Simulation summary

r2SCAN run on CaSeO3 (calcium selenite) (Pnma), at 600 K finished: cubic-to-harmonic force ratio in percent at classical thermal displacements = 23, percent of heat-carrying phonon scattering due to four-phonon processes = 12, percentage of lattice thermal conductivity from wave-like tunnelling = 19
HSE06 + spin-orbit coupling run on Y2Be2GeO7 (P-42_1m), hole-type charge carriers finished: Seebeck coefficient at room temperature and a carrier concentration of 1e+18 cm⁻³ = 767 uV/K, Seebeck coefficient at room temperature and a carrier concentration of 1e+19 cm⁻³ = 569 uV/K, Seebeck coefficient at room temperature and a carrier concentration of 1e+20 cm⁻³ = 374 uV/K, Seebeck coefficient at room temperature and a carrier concentration of 1e+21 cm⁻³ = 191 uV/K
r2SCAN run on Nd2O2Te (I4/mmm) (remark: 4f levels left out) finished: hull distance = 0.0 meV per atom, crystallographic density Dx = 6.97 g/cc, formation energy E_f calculated with spin–orbit coupling (SOC) = -3.160 eV atom⁻¹
r²SCAN+U run on BaCoP2O7 (P-1), at 300 K finished: median mean free path of heat-carrying phonons = 16 nm, median vg of heat-carrying phonons = 2.5 km/s, median relaxation time of heat-carrying phonons = 6.2 ps
r2SCAN run on CaSnV2O8 (C2/m), at 600 K finished: frequency at which the normalised accumulated lattice thermal conductivity reaches 50% = 62 cm-1, frequency at which the normalised accumulated lattice thermal conductivity reaches 90% = 310 cm-1
r2SCAN run on In3PO4 (P6_3) finished: maximum longitudinal piezoelectric modulus e = 0.12 C/m², longitudinal d_max = 3.0 pC/N, highest piezoelectric d constant for shear deformation = 4.0 pC/N, magnitude of the hydrostatic piezoelectric strain constant = 0.3 pC/N, largest longitudinal piezoelectric voltage constant = 16.9 mV m/N, largest squared thickness coupling factor = 0.1 %
r2SCAN run on AgP2O6 (Cmcm) finished: hull distance = 0.0 meV per atom, cohesive energy Ec = 4.77 eV atom⁻¹, crystallographic density Dx = 3.89 g/cc
r²SCAN+rVV10 and r²SCAN run on TlSbP2S6 (P21) finished: maximum longitudinal piezoelectric modulus e = 0.41 C/m², longitudinal d_max = 15.7 pC/N, highest piezoelectric d constant for shear deformation = 24.3 pC/N, magnitude of the hydrostatic piezoelectric strain constant = 14.3 pC/N, largest longitudinal piezoelectric voltage constant = 124 mV m/N, largest squared thickness coupling factor = 4.2 %
r2SCAN run on Hf4AlAs (I422) finished: ωp (E ∥ a) = 2.5 eV, Drude plasma energy ħω_p in the c direction = 3.5 eV
r²SCAN+U run on Sr2CoTaO6 (Fm-3m) finished: effective LO phonon energy ħω_LO = 70 meV
r2SCAN run on half-Heusler ScPtBi, at 300 K finished: κph = 12 W m⁻¹ K⁻¹, lattice contribution to thermal conductivity in the isotopically pure limit = 12 W m⁻¹ K⁻¹, lattice thermal conductivity κL for 100 nm grains = 5.9 W m⁻¹ K⁻¹, lattice heat diffusivity = 6.9 mm²/s, constant-volume heat capacity = 1.75 MJ/(m³ K), specific-heat-weighted anharmonic phonon linewidth in percent of frequency = 0.54
r2SCAN run on marcasite-type osmium diantimonide, at 300 K finished: cubic-to-harmonic force ratio in percent at classical thermal displacements = 13, percent of heat-carrying phonon scattering due to four-phonon processes = 6, percentage of lattice thermal conductivity from wave-like tunnelling = 0.00